Simulation summary

r2SCAN gives Sc2Cr2C3 (space group #12) a G-modulus of 94 GPa and an elastic modulus of 239 GPa.